DFT results

We ran HSE06-D3(BJ)//r2SCAN+rVV10 on the reaction O-H* + AlMe2(OiPr) → O-AlMe2* + iPrOH (AlMe2(OiPr) = isopropoxodimethylaluminium) at a full inhibitor layer of acetic acid (bound by AcOH + OH* → C2H3O2* + H2O; 3.4 per nm²), less one molecule per cell, on a-SiO₂ with an OH site density of 4.1 sites/nm² (slab cell with a surface area of 1.45 nm²) (remark: not checked against measurements; one patch of a glass that a learned potential made; the slab has a lower form) and found that its transition-state energy relative to the separated reactants is -1.06 eV, its activation barrier relative to the adsorbed state is 0.33 eV, its energy change of reaction from isolated reactants to adsorbed products is -1.94 eV and its reaction energy from the separated reactants to the separated products is -0.87 eV.
We ran rev-vdW-DF2//r2SCAN+rVV10 on the reaction Ru(tmm)(CO)3 → Ru(tmm)(CO)2* + CO (Ru(tmm)(CO)3 = tricarbonyl(trimethylenemethane)ruthenium) at a full inhibitor layer of butyltrihydroxysilane (bound by Si(nBu)(OH)3 + NH2* → SiC4H11O3* + NH3; 3.4 per nm²), less one molecule per cell, on amorphous Si3N4 with 4.3 NH2 and 4.3 NH per nm² (1.16 nm² cell) (remark: not checked against measurements; its edge-sharing tetrahedra may be unusually reactive; one patch of a glass that a learned potential made; the reference layer relaxed to a lower form; the slab has a lower form) and found that its transition-state energy relative to the separated reactants is 1.64 eV, its activation barrier relative to the adsorbed state is 2.28 eV, its shift of the transition-state energy by the inhibitor, inhibited less uninhibited surface, each at its best site is 0.66 eV, its energy change of reaction from isolated reactants to adsorbed products is 1.20 eV and its reaction energy from the separated reactants to the separated products is 1.21 eV.
We ran r2SCAN+rVV10 on the reaction Hf(NMe2)4 → HfC8H24N4(H)* (in which the surface's O-H bond parts, with what it took from the surface in brackets; Hf(NMe2)4 = tetrakis(dimethylamido)hafnium) at a full inhibitor layer of iodoethane (bound by EtI → C2H5* + I*; 1.7 per nm²) on a-HfO₂ with an OH site density of 6.7 sites/nm² (slab cell with a surface area of 1.19 nm²) (remark: not checked against measurements; from a constrained structure, not a true saddle; one patch of a glass that a learned potential made; other bonds change too) and found that its transition-state energy relative to the separated reactants is -1.04 eV and its shift of the transition-state energy by the inhibitor, inhibited less uninhibited surface, each at its best site is 1.42 eV.
We ran r2SCAN+rVV10 on the reaction Ru(EtCp)2 → C14H17Ru* + H* (by C-H scission, on the surface's metal atoms; Ru(EtCp)2 = bis(ethylcyclopentadienyl)ruthenium) at a full inhibitor layer of acetylacetone (enol) (bound by Hacac → C5H7O2* + ½ H2; 3.4 per nm²), less one molecule per cell, on bare TiN(100) (1.78 nm² cell) (remark: not checked against measurements; its electronic state is in doubt) and found that its transition-state energy relative to the separated reactants is 1.33 eV, its activation barrier relative to the adsorbed state is 1.95 eV and its shift of the transition-state energy by the inhibitor, inhibited less uninhibited surface, each at its best site is 1.00 eV.
When the reaction RuO4 → RuO3* + O* at a full inhibitor layer of (dimethylamino)trimethylsilane (bound by SiMe3(NMe2) → SiC5H14N* + ½ H2; 1.9 per nm²), less one molecule per cell, on bare (0001) face of ruthenium (slab cell with a surface area of 1.57 nm²) is calculated with optB88-vdW//r2SCAN+rVV10 (remark: not checked against measurements; an unconfirmed saddle), the transition-state energy relative to the separated reactants is -4.95 eV and the shift of the transition-state energy by the inhibitor, inhibited less uninhibited surface, each at its best site is -0.39 eV.
We ran HSE06-D3(BJ)//r2SCAN+rVV10 on the reaction O-H* + Ru(tmm)(CO)3 → O-Ru(CO)3(tmm·H)* (Ru(tmm)(CO)3 = tricarbonyl(trimethylenemethane)ruthenium) at a full inhibitor layer of ethanol (bound by EtOH + OH* → C2H5O* + H2O; 5.6 per nm²), less one molecule per cell, on Cu2O(100) with 5.6 bridging OH per nm² (a model of copper's native oxide) (1.43 nm² cell) (remark: not checked against measurements) and found that its transition-state energy relative to the separated reactants is 1.68 eV, its activation barrier relative to the adsorbed state is 2.36 eV, its shift of the transition-state energy by the inhibitor, inhibited less uninhibited surface, each at its best site is 1.37 eV and its energy change of reaction from isolated reactants to adsorbed products is 1.14 eV.
We ran rev-vdW-DF2//r2SCAN+rVV10 on the reaction Ru(cymene)(chd) → Ru(cymene)* + chd (Ru(cymene)(chd) = (1,3-cyclohexadiene)(p-cymene)ruthenium) on amorphous Al2O3 with 7.2 OH per nm² (1.11 nm² cell) (remark: r2SCAN+rVV10 missed its lab check on barriers; a lower path may exist; crowded by its periodic images; one patch of a glass that a learned potential made; the products lie above the transition state; the saddle may be that of another motion; the slab has a lower form) and found that its transition-state energy relative to the separated reactants is 0.34 eV.
When the reaction Ru(tmm)(CO)3 → Ru(tmm)(CO)2* + CO (Ru(tmm)(CO)3 = tricarbonyl(trimethylenemethane)ruthenium) at a full inhibitor layer of acetylacetone (enol) (bound by Hacac + OH* → C5H7O2* + H2O; 3.0 per nm²) on hydroxylated monoclinic ZrO₂(1̄11) with 4.5 bridging OH nm⁻² (slab cell with a surface area of 1.33 nm²) is calculated with r2SCAN+rVV10 (remark: not checked against measurements; from a constrained structure, not a true saddle), the transition-state energy relative to the separated reactants is 3.55 eV, the activation barrier relative to the adsorbed state is 4.03 eV and the shift of the transition-state energy by the inhibitor, inhibited less uninhibited surface, each at its best site is 2.85 eV.
We ran r2SCAN on r2SCAN+rVV10 geometries on the reaction Mg-O + H2O → Mg-OH + H-O of one molecule with one Mg-O bond in a-MgSiO₃ (a single bond of length 1.91 Å selected for low TS energy, target Mg bound to 5 O, departing O bound to 1 Si plus 2 Mg at 88° and 170° from the bond) (remark: barely checked against measurements; a learned potential made the glass; other bonds change too; probably about 0.2 eV too low, to judge by coupled cluster on molecules; the search is unsure in glasses with a metal; the attacked bond doesn't fully break) and found that its transition-state energy relative to the gas-phase molecule and pristine glass is -0.63 eV.
We ran HSE06-D3(BJ)//r2SCAN+rVV10 on the reaction O-[C5H13O2Si]* + Ru(EtCp)2 → O-Ru(EtCp)* + [C5H13O2Si]EtCp (Ru(EtCp)2 = bis(ethylcyclopentadienyl)ruthenium) at a full inhibitor layer of trimethoxy(propyl)silane (bound by Si(nPr)(OMe)3 + H* → SiC5H13O2* + CH4O; 1.6 per nm²) on amorphous Ta2O5 with 4.7 OH per nm² (1.27 nm² cell) (remark: not checked against measurements; a higher saddle may lie on the way; from a constrained structure, not a true saddle; one patch of a glass that a learned potential made; the products lie above the transition state; the slab has a lower form) and found that its transition-state energy relative to the separated reactants is 3.64 eV.
We ran optB88-vdW//r2SCAN+rVV10 on the reaction Mo(NtBu)2(NMe2)2 → Mo(NtBu)(NMe2)2* + NtBu* (Mo(NtBu)2(NMe2)2 = bis(tert-butylimido)bis(dimethylamido)molybdenum) at a full inhibitor layer of acetylacetone (enol) (bound by Hacac → C5H7O2* + ½ H2; 2.7 per nm²), less one molecule per cell, on bare (110) face of tungsten (slab cell with a surface area of 1.48 nm²) (remark: not checked against measurements; the inhibitors move aside, over an unknown barrier) and found that its transition-state energy relative to the separated reactants is 1.17 eV, its activation barrier relative to the adsorbed state is 1.51 eV, its shift of the transition-state energy by the inhibitor, inhibited less uninhibited surface, each at its best site is 5.66 eV and its energy change of reaction from isolated reactants to adsorbed products is 0.33 eV.
When the reaction Mo(CO)6 → Mo(CO)5* + CO* at a full inhibitor layer of trimethoxy(phenyl)silane (bound by SiPh(OMe)3 → SiC9H13O3* + ½ H2; 1.3 per nm²), less one molecule per cell, on bare (110) face of molybdenum (slab cell with a surface area of 1.54 nm²) is calculated with r2SCAN+rVV10 (remark: not checked against measurements; from a constrained structure, not a true saddle), the transition-state energy relative to the separated reactants is -5.48 eV and the shift of the transition-state energy by the inhibitor, inhibited less uninhibited surface, each at its best site is -0.16 eV.